Simulation summary

| formula | space group | theory | result |
|---|---|---|---|
| Am | P63/mmc | DFT-r2SCAN | total magnetic moment per atom 0.00 Bohr magnetons per atom |
| ordered GaSb0.5P0.5 | I-42d, No. 122 | DFT-r2SCAN | computed minimum direct band gap with spin-orbit coupling 1.14 eV |
| TlFeOsO6 | P312, No. 149 | r2SCAN+U | ρλ figure of merit along the worst transport axis 47.8 ×10⁻¹⁶ Ω m²; spin polarisation of the current 10 % |
| K2AtF | P4/nmm, No. 129 | r2SCAN+rVV10 | nearest-neighbour K–F distance 2.50 Å; nearest-neighbour K–At distance 3.56 Å |
| KNaCe2Se4 | P2/m, No. 10 | r2SCAN+rVV10 shifted to the HSE06 gap | direct absorption onset at α = 1 μm⁻¹ 2.99 eV; computed absorption edge offset above Eg 0.01 eV; direct absorption onset at α = 10 μm⁻¹ 5.04 eV; direct absorption coefficient at 589 nm 0.00 per μm; ideal PCE at 0.5 μm absorber thickness (direct transitions only) 3.4 % |
| U2O(PO4)2 (diuranium oxide phosphate) | Cmce, No. 64 | r2SCAN+U | largest magnetic moment from the spin density integrated over an atomic sphere 1.60 Bohr magnetons; energy difference E_non-AM − EAM between the most stable non-altermagnetic and altermagnetic orders -5.3 meV per magnetic atom |
| Gd6BiO12 | R-3, No. 148 | DFT-r2SCAN | Vzz at the Gd nucleus -13.7 ×10²¹ V/m²; asymmetry parameter η of the Gd EFG tensor 0.56; size of the Gd NMR quadrupolar coupling CQ 421 MHz; maximum gadolinium nuclear quadrupole resonance (NQR) frequency 221 MHz; Vzz at the Bi nucleus 18.7 ×10²¹ V/m²; asymmetry parameter η of the Bi EFG tensor 0.00 |
| Na3Pa3UN8 | R-3m, No. 166 | r2SCAN shifted to the HSE06 gap with spin–orbit coupling | long-wavelength limit of the optical refractive index n∞ 2.39; ion-clamped dielectric constant 5.72; RI at 589 nm 2.51; long-wavelength refractive-index anisotropy 0.486; optical anisotropy Δn (589 nm) 0.558; V-number 15 |
| UNb2O7 | Cmcm | r2SCAN+U | U 6d electron count per atom (filled states) 1.3; band center ε_6d − EF of occupied U states -5.86 eV; U 5f electron count per atom (filled states) 2.6; band center ε_5f − EF of occupied U states -1.92 eV; Nb 4d electron count per atom (filled states) 2.5; band center ε_4d − EF of occupied Nb states -6.42 eV |
| Ta2Nb4C3As3 | C2/c | DFT-r2SCAN | Fermi-level DOS projected onto Ta 5d orbitals (per eV per Ta atom) 0.39; Fermi-level DOS projected onto Nb 4d orbitals (per eV per Nb atom) 0.53; Fermi-level DOS projected onto C 2p orbitals (per eV per C atom) 0.076; Fermi-level DOS projected onto As 4s orbitals (per eV per As atom) 0.015; Fermi-level DOS projected onto As 4p orbitals (per eV per As atom) 0.15 |
| Ca4Al6CrO16 | I-4, No. 82 | r2SCAN with spin–orbit coupling | r2SCAN band gap with spin-orbit coupling 3.00 eV |
| Sr6Pt2N | P21/c, No. 14 | DFT-r2SCAN | elastic constant C44 22.5 GPa; elastic constant C55 13.8 GPa; elastic constant C66 18.7 GPa; elastic constant C15 -1.8 GPa; elastic constant C25 0.4 GPa; elastic constant C35 0.8 GPa |
| K3Ti(O2)2F3 | Cmcm, No. 63 | DFT-r2SCAN | average electron effective mass 11.00 m₀ |
| CaAg7Zn5 | Imm2 | DFT-r2SCAN | width of the hyperbolic frequency range 0.00 eV; interband ε2 averaged over 800–2500 nm 49 |
| Sr2YMn2GaO7 | Ima2, No. 46 | r2SCAN+U | electron mass parallel to the c-axis 0.51 m₀; electron effective mass along the b axis 0.54 m₀; conduction-band effective mass along a 1.3 m₀ |
| CmSi3N5 | P212121, No. 19 | DFT-r2SCAN | mean atomic basin volume of curium from Bader analysis 18.3 Å^3; mean Bader basin volume V_Bader of Si 3.1 Å^3; mean Bader basin volume V_Bader of N 15.2 Å^3 |
| Sc2Ru3Cu | R-3m, No. 166 | DFT-r2SCAN | Fermi-level DOS projected onto Sc 3d orbitals (per eV per Sc atom) 0.52; Fermi-level DOS projected onto Ru 4d orbitals (per eV per Ru atom) 1.26; Fermi-level DOS projected onto Cu 3d orbitals (per eV per Cu atom) 0.17 |
| NaAlPo2 | I4/mcm | r2SCAN+rVV10 shifted to the HSE06 gap | long-wavelength limit of the optical refractive index n∞ 2.95; ion-clamped dielectric constant 8.71; RI at 589 nm 3.51; long-wavelength refractive-index anisotropy 0.276; optical anisotropy Δn (589 nm) 0.288; direct absorption onset at α = 1 μm⁻¹ 1.96 eV |
| Tl2AgGeCl5 | Cmc21, No. 36 | r2SCAN+rVV10 | nearest-neighbour Ge–Cl distance 2.35 Å; nearest-neighbour Ag–Cl distance 2.52 Å; nearest-neighbour Tl–Cl distance 3.06 Å |
| C10H6O4N4 | Fmmm | r2SCAN+rVV10 | average electron effective mass 1.60 m₀ |
| Bi2Mg4O9 | P-3c1, No. 165 | DFT-r2SCAN | effective mass of conduction electrons within the a–b plane 0.35 m₀; electron mass parallel to the c-axis 0.35 m₀ |
| Ba6Si2HBr3 | C2/m, No. 12 | DFT-HSE06 | computed energy band gap 0.45 eV |
| YMgZn2Ga2 | P-3m1 | DFT-r2SCAN | perceptual lightness L* 80; redness (a*) -2; CIELAB yellow-blue coordinate b* -4; C* (CIELAB color) 4 |
| C12HNF10 | C2 | r2SCAN+rVV10 | mean Bader charge on carbon atoms 0.62 e; mean Bader charge on hydrogen atoms 0.47 e; mean Bader charge on nitrogen atoms -1.28 e; mean Bader charge on fluorine atoms -0.66 e |
| ZnC4O4·2H2O | C2/c, No. 15 | DFT-r2SCAN | energy separation between the two highest valence bands 0.03 eV |
| Ni13In9 | C2/m | DFT-r2SCAN | heat of formation -0.13 eV per atom |
| Fe2TiO4 (iron orthotitanate) | P21, No. 4 | r2SCAN+U | Vzz at the Ti nucleus 3.11 ×10²¹ V/m²; asymmetry parameter η of the Ti EFG tensor 0.55; size of the Ti NMR quadrupolar coupling CQ 18.5 MHz; maximum titanium nuclear quadrupole resonance (NQR) frequency 3.85 MHz |
| HfPd7 | Fm-3m, No. 225 | DFT-r2SCAN | N(EF) including spin-orbit coupling 0.72 per eV per atom |
| Ni2Pd2Pt | Immm, No. 71 | DFT-r2SCAN | magnetic moment at the Ni site 0.98 Bohr magnetons; magnetic moment at the Pd site 0.30 Bohr magnetons; magnetic moment at the Pt site 0.44 Bohr magnetons |
| Sc6In2O | Fm-3m, No. 225 | DFT-r2SCAN | wavelength of the reflectance dip 460 nm; R at the reflectance dip 40 % |
| MnF3 (manganese trifluoride) | P-1, No. 2 | r2SCAN+U | average electron effective mass 1.30 m₀ |
| Pd3Cu2Au3 | Immm | DFT-r2SCAN | elastic constant C44 68.4 GPa; elastic constant C55 78.2 GPa; elastic constant C66 64.9 GPa |